Simulation summary

rev-vdW-DF2 gives TiAuZnAl [F-43m, #216] an electronic DOS in a window of about ±0.2 eV centered on the Fermi energy of 0.893 states/eV per atom and a ⟨vF⟩ of 2.386 10⁵ m/s.
DFT-r2SCAN predicts that PtPbF6 [R-3, #148] (remark: doubtful: two programs disagree under PBEsol) has a lattice parameter along the a axis of 5.324 Å.
Tersoff (force field) gives ordered Ge0.125Si0.875 [Cm, #8] (-2.4% biaxial strain in (001), no Poisson relaxation) (remark: without LO-TO splitting) a highest optical phonon frequency at Γ of 567 cm-1.
PET-OMat-S (machine-learned potential) gives Zr3PdAu5Al3 [Imm2] an atomic volume of 18 Å^3/atom.
PET-OMat-S (machine-learned potential) predicts that IrPdSi2 [Pmn21] has a lowest zone-center optical phonon frequency (negative if imaginary) of 84.86 cm-1.
PBEsol+DMFT predicts that NbIrZn [P-6m2, #187] has a max. long-lived d moment (PM state) of 0.116 μB, a largest equal-time local magnetic moment of any d shell of 1.753 μB and a mass enhancement m*/m of 1.071.
PET-MAD-S 1.6 (machine-learned potential) gives Sr2PtPd3 [R-3m, #166] ((10-10) plane strained biaxially by +1.6%) an atomic volume of 21 Å^3/atom.
In experiments on unstrained KH (cubic, Fm-3m), the refractive index is 1.453 (at 589 nm). r2SCAN+D4 predicts that CsCl-type KH [Pm-3m] (+2.4% biaxial strain in the (001) plane) has a lowest zone-center optical phonon frequency (negative if imaginary) of 399.9 cm-1, an average electronic part of the relative permittivity of 2.870, a n_avg (long-wavelength limit, mean over directions) of 1.694 and an optical birefringence (extraordinary minus ordinary) of -0.007.
DFT-r2SCAN gives CdHg3Se4 [R3m] (at 0.5 GPa) a lowest zone-center optical phonon frequency (negative if imaginary) of 17.75 cm-1.
DFT-r2SCAN gives AcCuF6 [C2/m] (at 10 GPa) a net magnetic moment μ of 0.0 μB/atom.
DFT-PBEsol gives ordered Ba0.5Sr0.5Zn2InGa [Amm2, #38] (remark: doubtful) an electronic DOS in a window of about ±0.2 eV centered on the Fermi energy of 0.382 states/eV per atom.
r2SCAN+SOC gives LaRh3Al2 [P6/mmm] (on the lattice of LaAg3Al2) (remark: doubtful) an electronic DOS in a window of about ±0.2 eV centered on the Fermi energy of 0.767 states/eV per atom.
PBEsol+D3(BJ) gives Ba2ZnH6 [P-3m1, #164] an atomic volume of 12 Å^3/atom.
PET-MAD-S 1.6 (machine-learned potential) gives Ca3S2Se [P-3m1, #164] ((10-10) plane strained biaxially by -1.2%) an atomic volume of 24 Å^3/atom.
DFT-HSE06 gives ordered AlP0.75As0.25 [I-42m, #121] (-1.2% strain applied along the [001] axis) a calculated lowest direct bandgap of 2.116 eV.
DFT-PBEsol gives ordered Mg0.5Cd0.5PbP2 [I-4, #82] an elastic stiffness constant C44 of 32.17 GPa, a Voigt-Reuss-Hill Poisson ratio ν_VRH of 0.315, a polycrystalline longitudinal sound velocity of 4.015 km/s, a S-wave velocity of the polycrystalline material of 2.088 km/s and a Debye temperature ΘD from the average sound velocity of 233.8 K.